Simulation summary

r2SCAN+rVV10 predicts that a surface Pt atom (bonded to 9 Pt, and to N of the adsorbate; 0.1 Å above the adsorbate-free surface's top heavy atom) beside reacted N2O (split into N2 (on Pt) and O (on Pt)) on clean Pt(111) surface (adsorbate coverage of 0.94 per nm²) (remark: other products may be lower) has a d_min(Pt–Pt) of 2.78 Å, a max. Pt-Pt bond distance of 2.89 Å and a r(Pt_surf–N_ads) of 1.96 Å.